Calculated properties

The reaction N-H* + SiMe3(NHSiMe3) → N-SiMe3* + SiMe3(NH2) (first ligand exchange) on β-Si$_{3}$N$_{4}$(0001) with 6.0 surface NH$_{2}$ and 6.0 surface NH species per square nanometre (A = 1.50 nm² per surface cell) was studied in r2SCAN+rVV10 (remark: not checked against measurements), where its adsorption energy before reaction (negative if bound) equals -0.64 eV, its reaction energy (from the separated reactants to the separated products) equals -0.18 eV, its reaction energy (from the separated reactants to the adsorbed products, before desorption) equals -0.68 eV and its desorption energy of the gaseous product equals 0.50 eV.